Calculated properties

We ran r²SCAN+rVV10 on orthorhombic Ti5As2 [No. 65] and found that its average volume per atom is 16.1 Å^3/atom. When andalusite (Al2SiO5) is calculated with r²SCAN+rVV10, the bulk elastic modulus is 162 GPa. As measured, it has a bulk modulus of 151 GPa (andalusite, isothermal, K' fixed at 4). When Fe3BeSi2 [P-3m1] is calculated with r2SCAN meta-GGA, the mass density is 6.60 g cm⁻³, the E_hull (compound itself excluded from the hull) is 44 meV/atom, the E_coh is 4.73 eV atom⁻¹ and the D(E_F) is 0.65 per eV per atom. We ran HSE06 hybrid DFT on monoclinic vanadium dioxyfluoride (VO2F) [No. 9] and found that its theoretical band gap is 2.92 eV. We ran derived from the RPA on the spins' coupling (on r²SCAN+U's orbitals) on monoclinic Li6Mn2ON2S [No. 7] and found that its energy gain of the best antiparallel spin arrangement over parallel alignment in the random phase approximation is 701 meV per magnetic atom. We ran r2SCAN meta-GGA on Heusler Fe2MnSi(331) and found that its vacuum work function is 4.24 eV. When Ti5Cu8Zn3 [Pm-3m] is calculated with GGA-PBEsol, the average volume per atom is 13.2 Å^3/atom. When tetragonal Sr3MgGeP4 [No. 111] is calculated with r2SCAN meta-GGA, the heat of formation is -0.76 eV atom⁻¹. We ran GGA-PBEsol on rhombohedral CoPd3S [No. 167] and found that its shear modulus G is 51 GPa and its Young's modulus is 141 GPa. We ran r2SCAN meta-GGA on Fe3Au [Pm-3m] and found that its maximum local magnetic moment is 3.02 Bohr magnetons, its spontaneous magnetization is 1.89 T, its absolute DOS spin polarization at E_F is 75 % and its energy by which FM order is favored over the best competing order is 150 meV per magnetic atom. When monoclinic BaMnRuH6 [No. 9] is calculated with r2SCAN meta-GGA (remark: not an altermagnet), the current spin polarization along the optimal direction is 0.00 %, the maximal altermagnetic spin-splitting energy is 0.00 eV and the average altermagnetic spin splitting is 0.000 eV. When trigonal cesium hexafluoroplatinate(IV) (Cs2PtF6) [No. 164] is calculated with HSE06 hybrid DFT, the theoretical band gap is 4.96 eV. We ran r2SCAN meta-GGA on Co2Al2Si3 [C2/m] and found that its magnetic moment per atom is 0.00 μB/atom. When the (101) surface of chalcopyrite ZnGeSb2 [I-42d] is calculated with r²SCAN+rVV10 (remark: may be polar), the γ_surf is 0.76 J/m^2. We ran AMSET (on r²SCAN's bands) on tetragonal LiBa3Sc2GaAs2O5 [No. 119] (light: sun, lifetime: 1, gap: HSE06, bands: semilocal) and found that its μ_n in the cell is 45.0 cm²/(V s) and its hole mobility μ_p in the solar cell is 18.2 cm²/(V s). When Mn2(NH3)(NH2)N [P-1] is calculated with HSE06 hybrid DFT, the theoretical band gap is 1.50 eV. When La3Hf4N3 [P21/m] is calculated with r2SCAN meta-GGA, the heat of formation is -1.13 eV atom⁻¹. We ran r²SCAN+U+rVV10 on orthorhombic CoHfSnO6 [No. 19] and found that its heat of formation is -2.20 eV atom⁻¹. We ran r2SCAN meta-GGA on CaMo3P [R-3m] and found that its heat of formation is -0.41 eV atom⁻¹. We ran r²SCAN+rVV10 on the (100) facet of orthorhombic magnesium tetraborate (MgB4O7) [No. 40] and found that its ionization potential is 8.17 eV. When hexagonal Mg2HfCrC2N2 [No. 194] is calculated with r2SCAN meta-GGA, the maximum local magnetic moment is 1.27 Bohr magnetons and the energy by which FM order is favored over the best competing order is -152.5 meV per magnetic atom. When orthorhombic Ti2MoN4 [No. 38] is calculated with r2SCAN meta-GGA, the magnetic moment per atom is 0.00 μB/atom. When triclinic MgSc2NbO5N [No. 1] is calculated with r2SCAN meta-GGA, the E_coh is 6.58 eV atom⁻¹. We ran HSE06 hybrid DFT on Cs4RbAu5 [P4/mmm] and found that its theoretical minimum vertical gap between the valence and conduction bands is 1.75 eV and its theoretical band gap with SOC is 0.94 eV. When Cu3VO3 [P-3] is calculated with PET-MAD, harmonic, on a structure that the potential relaxed and DFT didn't, the minimum optical mode frequency at Γ from a machine-learning force field (MLFF, imaginary modes negative) is 9 cm⁻¹, the MLIP highest zone-center phonon frequency without the non-analytical correction is 736 cm⁻¹, the minimum phonon frequency over cell-doubling q-points with a machine-learned interatomic potential (negative values denote imaginary frequencies) is 3 cm⁻¹, the imaginary soft-mode frequency from an ML potential (most negative value, 0 if none) is 0 cm⁻¹, the MLIP maximum phonon frequency is 737 cm⁻¹ and the mean phonon frequency ⟨ω⟩ (MLIP) is 291 cm⁻¹. We ran r²SCAN+rVV10 on tetragonal TlAgMoS4(100) [No. 82] and found that its ionization potential is 6.12 eV. We ran r²SCAN+U on monoclinic TiTaO4 [No. 14] and found that its heat of formation is -3.21 eV atom⁻¹. We ran r2SCAN meta-GGA on cubic TaRu27Si26 [No. 221] and found that its theoretical band gap is 0.00 eV. We ran r2SCAN meta-GGA on monoclinic Na2Ca4Ni3ScO12 [No. 5] and found that its maximum local magnetic moment is 1.91 Bohr magnetons, its spontaneous magnetization is 0.00 T and its energy by which FM order is favored over the best competing order is -2 meV per magnetic atom. We ran HSE06 hybrid DFT on cubic Sc3Al5O12 [No. 230] and found that its theoretical minimum vertical gap between the valence and conduction bands is 5.87 eV. We ran r2SCAN meta-GGA on CrNb5WO4 [P4/mmm] and found that its mass density is 8.76 g cm⁻³, its E_hull (compound itself excluded from the hull) is 150 meV/atom, its E_coh is 6.47 eV atom⁻¹ and its D(E_F) is 0.41 per eV per atom. We ran r2SCAN meta-GGA on monoclinic CaBi2SiO6 [No. 4] and found that its theoretical band gap is 3.54 eV.